Calculated properties

ZB gallium(III) arsenide, chromium substituting for gallium (Cr$_{\mathrm{Ga}}$), charge -1, spin 2, about Cs symmetry, nucleus: Cr with 4 As at 2.48 to 2.51 Å, part of the defect and with the most spin by hybrid DFT (HSE06) (remark: transition-metal guests' couplings missed their lab check; the orbital term is left out, and may be large) => ⁵³Cr principal hyperfine coupling constant (smallest in magnitude) 6.28 MHz, ⁵³Cr A-tensor principal component of second-largest magnitude 16.6 MHz, ⁵³Cr A-tensor principal component of largest magnitude 19.3 MHz, core-polarization contribution to the ⁵³Cr isotropic hyperfine constant 50.6 MHz